Computed values

amorphous In-Ga-O with In:Ga = 3:1, O atom (bonded to 3 In and 1 Ga; to 3 In without the defect; 3.20 Å from the defect) at interstitial H (charge -1; as a hydroxyl; nearest metals In at 2.6 Å, In at 2.6 Å, In at 2.9 Å, In at 3.2 Å and In at 3.5 Å)
functional: HSE06 on r²SCAN geometries
remark: such values missed their lab check; a learned potential made the glass; metals trap two of the electrons, and in HSE06 such forms are almost never as stable as charge +1
C_Q(¹⁷O): 2.64 MHz

amorphous phase of In-Ga-Zn-O with 1:2:1 cation stoichiometry, O atom (bonded to 3 Ga and 1 Zn; 2.91 Å from the defect) at an O vacancy with one H 3.9 Å away (charge -1; as H on metal; the missing O was bonded to 1 In and 2 Ga; the metals nearest to the vacant site are In at 1.4 Å, Ga at 1.7 Å, Zn at 2.2 Å, Ga at 2.8 Å and Zn at 3.6 Å)
functional: r²SCAN
remark: such values missed their lab check; a learned potential made the glass; metals trap two of the electrons, and in HSE06 such forms are almost never as stable as charge +1
C_Q(¹⁷O): 2.38 MHz
EFG asymmetry parameter η: 0.68

amorphous phase of In-Ga-Zn-O with 1:3:2 cation stoichiometry, O atom (bonded to 1 In, 1 Ga and 1 Zn; 3.90 Å from the defect) at an O vacancy holding one H (charge +1; as H on metal; the missing O was bonded to 2 Ga and 2 Zn; nearest metals Zn at 1.7 Å, Ga at 1.9 Å, Ga at 2.3 Å, Zn at 2.4 Å and Ga at 3.4 Å)
functional: r²SCAN
remark: such values missed their lab check; a learned potential made the glass
C_Q(¹⁷O): 6.70 MHz
EFG asymmetry parameter η: 0.25

amorphous In-Ga-Zn oxide (In:Ga:Zn = 1:4:1), O atom (bonded to 1 In and 2 Ga; 3.15 Å from the defect) at an O vacancy holding one H (charge -1; as H on metal; the missing O was bonded to 2 Ga; nearest metals Ga at 1.9 Å, Ga at 2.3 Å, Zn at 2.6 Å, Ga at 2.9 Å and Zn at 3.0 Å)
functional: HSE06 on r²SCAN geometries
remark: such values missed their lab check; a learned potential made the glass; metals trap two of the electrons, and in HSE06 such forms are almost never as stable as charge +1
C_Q(¹⁷O): 5.41 MHz

amorphous form of In2O3, O atom (bonded to 3 In; 3.36 Å from the defect) at interstitial H (charge -1; as H on metal; nearest metals In at 1.9 Å, In at 2.0 Å, In at 2.8 Å, In at 3.3 Å and In at 3.6 Å)
functional: LAK on r²SCAN geometries
remark: such values missed their lab check; a learned potential made the glass; usually not the lowest form at this charge
C_Q(¹⁷O): 5.36 MHz

amorphous In-Ga-O with In:Ga = 2:1, O atom (bonded to 3 In; 2.94 Å from the defect) at an O vacancy holding one H (charge +1; as H on metal; the missing O was bonded to 2 In and 1 Ga; nearest metals Ga at 1.9 Å, In at 2.1 Å, In at 2.4 Å, Ga at 3.0 Å and In at 3.1 Å)
functional: LAK on r²SCAN geometries
remark: such values missed their lab check; a learned potential made the glass
C_Q(¹⁷O): 5.86 MHz

amorphous Ga-Zn oxide (Ga:Zn = 1:1), O atom (bonded to 2 Ga and 1 Zn; 3.83 Å from the defect) at an O vacancy (charge 0; the missing O was bonded to 2 Ga and 2 Zn; nearest metals Ga at 1.2 Å, Ga at 1.6 Å, Zn at 2.4 Å, Zn at 2.4 Å and Zn at 3.4 Å)
functional: LAK on r²SCAN geometries
remark: such values missed their lab check; a learned potential made the glass
C_Q(¹⁷O): 4.88 MHz

amorphous In-Zn-O with In:Zn = 2:1, O atom (bonded to 2 In and 2 Zn at 1.94 to 2.17 Å), defect-free, quenched sample 8
functional: LAK on r²SCAN geometries
remark: such values missed their lab check; a learned potential made the glass
C_Q(¹⁷O): 2.05 MHz

amorphous phase of In-Ga-Zn-O with 2:3:1 cation stoichiometry, O atom (bonded to 2 Ga and 1 Zn; 2.47 Å from the defect) at interstitial H (charge +1; as a hydroxyl; nearest metals Ga at 2.5 Å, Ga at 2.6 Å, Ga at 2.6 Å, Zn at 2.7 Å and In at 2.8 Å)
functional: r²SCAN
remark: such values missed their lab check; a learned potential made the glass
C_Q(¹⁷O): 5.84 MHz
EFG asymmetry parameter η: 0.18

amorphous phase of In-Ga-Zn-O with 2:1:2 cation stoichiometry, O atom (bonded to 1 In, 1 Ga and 1 Zn; 3.33 Å from the defect) at interstitial H (charge -1; as H on metal; nearest metals Zn at 1.6 Å, Ga at 1.8 Å, In at 2.8 Å, In at 3.1 Å and In at 3.3 Å)
functional: LAK on r²SCAN geometries
remark: such values missed their lab check; a learned potential made the glass; usually not the lowest form at this charge
C_Q(¹⁷O): 5.15 MHz

InGaZnO4 (amorphous, quench rate = 3 K/ps), O atom (bonded to 3 In and 1 Ga at 1.99 to 2.23 Å), defect-free, quenched sample 6
functional: LAK on r²SCAN geometries
remark: such values missed their lab check; a learned potential made the glass
C_Q(¹⁷O): 2.51 MHz

amorphous phase of In-Ga-Zn-O with 5:1:6 cation stoichiometry, O atom (bonded to 2 In and 1 Zn; to 2 In and 2 Zn without the defect; 2.98 Å from the defect) at an O vacancy holding one H (charge +1; as H on metal; the missing O was bonded to 1 In and 2 Zn; nearest metals Zn at 1.9 Å, Zn at 2.0 Å, In at 2.3 Å, Zn at 2.8 Å and Zn at 3.1 Å)
functional: HSE06 on r²SCAN geometries
remark: such values missed their lab check; a learned potential made the glass; includes a lasting rearrangement of the glass; the sign means little, as η is near 1
C_Q(¹⁷O): 4.68 MHz

amorphous Ga-Zn oxide (Ga:Zn = 2:1), O atom (bonded to 2 Ga and 2 Zn; 3.72 Å from the defect) at an O vacancy holding two H (charge +2; as one H on metal and a hydroxyl; the missing O was bonded to 2 Ga and 1 Zn; nearest metals Zn at 1.7 Å, Ga at 1.8 Å, Ga at 3.1 Å, Ga at 3.3 Å and Ga at 3.3 Å)
functional: LAK on r²SCAN geometries
remark: such values missed their lab check; a learned potential made the glass; includes a lasting rearrangement of the glass
C_Q(¹⁷O): 3.15 MHz

amorphous Ga-Zn-O with Ga:Zn = 5:1, O atom (bonded to 2 Ga and 1 Zn; 2.88 Å from the defect) (the lower in coupling of 2 such) at an O vacancy with one H 4.0 Å away (charge +1; as H on metal; the missing O was bonded to 3 Ga; the metals nearest to the vacant site are Ga at 1.7 Å, Ga at 2.1 Å, Ga at 2.4 Å, Ga at 3.0 Å and Ga at 3.4 Å)
functional: r²SCAN
remark: such values missed their lab check; a learned potential made the glass; includes a lasting rearrangement of the glass; the sign means little, as η is near 1
C_Q(¹⁷O): -4.22 MHz
EFG asymmetry parameter η: 0.95

amorphous In-Zn-O with In:Zn = 5:1, O atom (bonded to 3 In and 1 Zn; 3.67 Å from the defect) at an O vacancy holding one H (charge -1; as H on metal; the missing O was bonded to 3 In; nearest metals In at 1.7 Å, In at 2.0 Å, In at 2.3 Å, In at 2.9 Å and Zn at 3.4 Å)
functional: r²SCAN
remark: such values missed their lab check; a learned potential made the glass; the structure isn't a minimum in HSE06; it may ionize in a larger cell; metals trap two of the electrons, and in HSE06 such forms are almost never as stable as charge +1; the sign means little, as η is near 1
C_Q(¹⁷O): -2.07 MHz
EFG asymmetry parameter η: 0.92

amorphous phase of In-Ga-Zn-O with 3:2:1 cation stoichiometry, O atom (bonded to 2 In and 2 Ga at 1.86 to 2.37 Å), defect-free, quenched sample 8
functional: LAK on r²SCAN geometries
remark: such values missed their lab check; a learned potential made the glass; the sign means little, as η is near 1
C_Q(¹⁷O): -2.97 MHz